DFT results

amorphous In2O3 (a-In2O3), In atom (bonded to 5 O; 3.64 Å from the defect) at an O vacancy holding one H (charge +1; as H on metal; the missing O was bonded to 4 In; nearest metals In at 2.0 Å, In at 2.1 Å, In at 2.2 Å, In at 2.9 Å and In at 3.5 Å); r2SCAN (remark: not checked against measurements; a learned potential made the glass; without the cell's charged background, about 0.2 eV higher per unit of positive charge; with the core hole its sign may differ); initial-state In 1s core-level binding energy shift relative to the In average in the defect-free film -0.08 eV; initial-state In 1s core-level binding energy shift relative to the same atom in the defect-free structure 0.01 eV
amorphous In-Ga mixed oxide with a molar In-to-Ga ratio of 1:2, In atom (bonded to 6 O; 3.97 Å from the defect) at an O vacancy holding two H (charge +2; as one H on metal and a hydroxyl; the missing O was bonded to 3 Ga; nearest metals Ga at 1.8 Å, Ga at 2.3 Å, Ga at 2.7 Å, Ga at 3.0 Å and Ga at 3.0 Å); r2SCAN (remark: not checked against measurements; a learned potential made the glass; without the cell's charged background, about 0.2 eV higher per unit of positive charge; with the core hole its sign may differ); initial-state In 1s core-level binding energy shift relative to the In average in the defect-free film -0.46 eV; initial-state In 1s core-level binding energy shift relative to the same atom in the defect-free structure 0.08 eV
amorphous In-Ga mixed oxide with a molar In-to-Ga ratio of 3:1, In atom (bonded to 6 O; 3.68 Å from the defect) at an O vacancy (charge 0; the missing O was bonded to 2 In and 1 Ga; nearest metals In at 1.6 Å, Ga at 1.6 Å, In at 2.3 Å, In at 3.2 Å and Ga at 3.5 Å); r2SCAN (remark: not checked against measurements; a learned potential made the glass; with the core hole its sign may differ); initial-state In 1s core-level binding energy shift relative to the In average in the defect-free film 0.02 eV; initial-state In 1s core-level binding energy shift relative to the same atom in the defect-free structure 0.01 eV
amorphous In-Zn oxide (In:Zn = 5:1), In atom (bonded to 5 O; 3.86 Å from the defect) at an O vacancy holding two H (charge +2; as one H on metal and a hydroxyl; the missing O was bonded to 2 In and 1 Zn; nearest metals Zn at 1.8 Å, In at 2.2 Å, In at 2.5 Å, In at 3.4 Å and In at 3.4 Å); r2SCAN (remark: not checked against measurements; a learned potential made the glass; without the cell's charged background, about 0.2 eV higher per unit of positive charge; with the core hole its sign may differ); initial-state In 1s core-level binding energy shift relative to the In average in the defect-free film 0.41 eV; initial-state In 1s core-level binding energy shift relative to the same atom in the defect-free structure 0.10 eV
amorphous In-Zn oxide (In:Zn = 1:1), In atom (bonded to 5 O; 3.12 Å from the defect) at an O vacancy with one H 4.1 Å away (charge -1; as H on metal; the missing O was bonded to 2 In and 2 Zn; the metals nearest to the vacant site are Zn at 1.6 Å, In at 1.8 Å, In at 2.5 Å, In at 3.1 Å and Zn at 3.3 Å); r2SCAN (remark: not checked against measurements; a learned potential made the glass; metals trap two of the electrons, and in HSE06 such forms are almost never as stable as charge +1; without the cell's charged background, about 0.2 eV higher per unit of positive charge; with the core hole its sign may differ); initial-state In 1s core-level binding energy shift relative to the In average in the defect-free film 0.19 eV; initial-state In 1s core-level binding energy shift relative to the same atom in the defect-free structure 0.04 eV
amorphous In-Zn mixed oxide with a molar In-to-Zn ratio of 2:1, In atom (neighbours O at 2.05, 2.22, 2.22, 2.23 and 2.60 Å; H at 1.88 Å; nearest metal In at 3.18 Å; 1.88 Å from the defect) at an O vacancy holding one H (charge +1; as H on metal; the missing O was bonded to 3 In and 1 Zn; nearest metals In at 2.1 Å, In at 2.2 Å, In at 2.5 Å, Zn at 2.7 Å and In at 3.6 Å); r2SCAN (remark: not checked against measurements; a learned potential made the glass; includes a lasting rearrangement of the glass; without the cell's charged background, about 0.2 eV higher per unit of positive charge; with the core hole its sign may differ); initial-state In 1s core-level binding energy shift relative to the In average in the defect-free film 0.37 eV; initial-state In 1s core-level binding energy shift relative to the same atom in the defect-free structure 0.28 eV
amorphous In-Ga-Zn oxide (In:Ga:Zn = 2:3:1), In atom (bonded to 6 O; 3.06 Å from the defect) at interstitial H (charge +1; as a hydroxyl; nearest metals Ga at 2.5 Å, Zn at 2.6 Å, Zn at 2.8 Å, In at 2.9 Å and In at 2.9 Å); r2SCAN (remark: not checked against measurements; a learned potential made the glass; without the cell's charged background, about 0.2 eV higher per unit of positive charge; with the core hole its sign may differ); initial-state In 1s core-level binding energy shift relative to the In average in the defect-free film 0.55 eV; initial-state In 1s core-level binding energy shift relative to the same atom in the defect-free structure 0.06 eV
amorphous In-Zn oxide (In:Zn = 1:2), In atom (bonded to 5 O; 3.38 Å from the defect) at an O vacancy with one H 2.5 Å away (charge -1; as H on metal; the missing O was bonded to 1 In and 3 Zn; the metals nearest to the vacant site are In at 1.6 Å, Zn at 1.8 Å, Zn at 1.8 Å, Zn at 2.1 Å and In at 3.4 Å); r2SCAN (remark: not checked against measurements; a learned potential made the glass; it may ionize in a larger cell; metals trap two of the electrons, and in HSE06 such forms are almost never as stable as charge +1; without the cell's charged background, about 0.2 eV higher per unit of positive charge; with the core hole its sign may differ); initial-state In 1s core-level binding energy shift relative to the In average in the defect-free film 0.24 eV; initial-state In 1s core-level binding energy shift relative to the same atom in the defect-free structure 0.09 eV
amorphous indium gallium zinc oxide with an atomic ratio of In:Ga:Zn = 1:3:2, In atom (bonded to 6 O; 3.57 Å from the defect) at an O vacancy (charge +2; the missing O was bonded to 2 Ga and 1 Zn; nearest metals Ga at 1.9 Å, Zn at 2.1 Å, Ga at 2.6 Å, Ga at 3.2 Å and Zn at 3.3 Å); r2SCAN (remark: not checked against measurements; a learned potential made the glass; without the cell's charged background, about 0.2 eV higher per unit of positive charge; with the core hole its sign may differ); initial-state In 1s core-level binding energy shift relative to the In average in the defect-free film 0.06 eV; initial-state In 1s core-level binding energy shift relative to the same atom in the defect-free structure 0.13 eV
amorphous In-Ga-Zn oxide (In:Ga:Zn = 2:1:3), In atom (bonded to 5 O; 3.78 Å from the defect) at an O vacancy holding one H (charge +1; as H on metal; the missing O was bonded to 1 In, 1 Ga and 1 Zn; nearest metals Zn at 1.9 Å, In at 2.2 Å, In at 3.0 Å, Zn at 3.1 Å and Zn at 3.1 Å); r2SCAN (remark: not checked against measurements; a learned potential made the glass; includes a lasting rearrangement of the glass; without the cell's charged background, about 0.2 eV higher per unit of positive charge; with the core hole its sign may differ); initial-state In 1s core-level binding energy shift relative to the In average in the defect-free film -0.35 eV; initial-state In 1s core-level binding energy shift relative to the same atom in the defect-free structure -0.13 eV
amorphous indium gallium zinc oxide with an atomic ratio of In:Ga:Zn = 3:1:1, In atom (bonded to 4 O and 1 H; to 5 O without the defect; 1.97 Å from the defect) at an O vacancy holding one H (charge -1; as H on metal; the missing O was bonded to 3 In and 1 Zn; nearest metals In at 2.0 Å, Zn at 2.2 Å, In at 2.3 Å, In at 2.3 Å and Ga at 3.0 Å); r2SCAN (remark: not checked against measurements; a learned potential made the glass; it may ionize in a larger cell; metals trap two of the electrons, and in HSE06 such forms are almost never as stable as charge +1; includes a lasting rearrangement of the glass; without the cell's charged background, about 0.2 eV higher per unit of positive charge; with the core hole its sign may differ); initial-state In 1s core-level binding energy shift relative to the In average in the defect-free film 0.17 eV; initial-state In 1s core-level binding energy shift relative to the same atom in the defect-free structure 0.44 eV